{"formula": "Cl₂Cs", "sg": "No. 12", "xc": "BEEF-vdW", "average volume per atom [Å3/atom]": 42.0}
{"formula": "AlAsS₃Se", "sg": "No. 1", "xc": "HSE06", "calculated band gap [eV]": 2.37}
{"formula": "Co₃GaMg₂", "sg": "No. 166", "case": "-2% equibiaxial strain in (0001)", "xc": "SevenNet-l3i5 (machine-learned potential)", "lowest optical-branch frequency at the BZ center (negative for an imaginary mode) [cm-1]": 95.58}
{"formula": "PdPtSi₂TiZr", "sg": "No. 24", "xc": "Hartree-Fock", "incompressibility [GPa]": 166}
{"formula": "Hf₂PtS₆", "sg": "No. 164", "case": "under uniaxial strain of +2% in the [11-20] direction", "xc": "rVV10", "average volume per atom [Å3/atom]": 21.8}
{"formula": "Ge₂S₄Se₄SiSn", "sg": "No. 12", "xc": "LDA", "remark": "doubtful: it includes the strain energy of another functional's geometry", "mixing energy relative to SnGeS₂Se₂ and SiGeS₂Se₂ in the P-3m1 structure [meV atom⁻¹]": 7.392}
{"formula": "AlAsGaIn₂P₃", "sg": "No. 8", "case": "-1% equibiaxial strain in (010)", "xc": "r2SCAN", "longest Al bond length in the first coordination shell [Å]": 2.438, "strain along the (010) plane normal [%]": 0.658}
{"formula": "CuPtSrZn", "sg": "No. 160", "xc": "BEEF-vdW", "E_form [eV/atom]": -0.51}
{"formula": "LaNZn", "sg": "No. 131", "case": "keeping the LaNiN lattice", "xc": "optB88-vdW", "near-Fermi-level density of states (DOS, window half-width ≈ 0.2 eV) [states/eV per atom]": 0.711}
{"formula": "MnNi", "sg": "No. 166", "xc": "r2SCAN", "E_form [eV/atom]": 0.09}
{"formula": "Sr2MnO2Cl2", "sg": "I4/mmm", "case": "+1.6% uniaxial strain along [001], other dimensions held", "xc": "r2SCAN", "average nearest-neighbor distance [Å]": 2.442, "shortest Mn nearest-neighbour distance [Å]": 2.076, "longest Mn bond length in the first coordination shell [Å]": 2.076}
{"formula": "NbN (niobium mononitride)", "sg": "No. 109", "case": "+2.4% equibiaxial strain in (001)", "xc": "PBEsol", "remark": "doubtful", "total (electronic + ionic) dielectric constant": 33.0}
{"formula": "TiNi2Sn", "sg": "Fm-3m", "xc": "HSE06", "calculated band gap [eV]": 0.00, "experiment": "band gap = 0 eV (Heusler, a metal, no gap)"}
{"formula": "ZnO (zinc(II) oxide)", "sg": "No. 216", "case": "-1.6% equibiaxial strain in (110)", "xc": "Tersoff (force field)", "strain energy [meV atom⁻¹]": 1.965, "average in-plane normal stress (+ tensile, − compressive) [GPa]": -1.139}
{"formula": "HgNa₂Se₄Si", "sg": "No. 121", "xc": "r2SCAN", "hole effective mass (harmonic mean over directions) [mₑ]": 1.134, "maximum phonon frequency at Γ (simulation cell) [cm-1]": 429.7}
{"formula": "GaInSSe", "sg": "No. 160", "xc": "PBEsol", "Voigt–Reuss–Hill shear modulus [GPa]": 23.53, "VRH Young's modulus [GPa]": 61.41, "elastic modulus C11 [GPa]": 89.30, "elastic modulus C12 [GPa]": 41.20, "elastic modulus C13 [GPa]": 34.83, "elastic modulus C33 [GPa]": 74.88}